Q: What does r2SCAN+U give for CoCr(BO₃)₂ [No. 148]?
A: The volume per atom is 8.3 Å³ per atom.

Q: What does r2SCAN+rVV10 give for Mg₃V₂O₆ [No. 12]?
A: The volume per atom is 9.8 Å³ per atom.

Task: estimate the r2SCAN result for CmBO₃ [No. 36].
Answer: volume per atom 10.9 Å³ per atom

Q: What does r2SCAN give for Y2InGa2 [P4/mbm]?
A: The volume per atom is 22.9 Å³ per atom.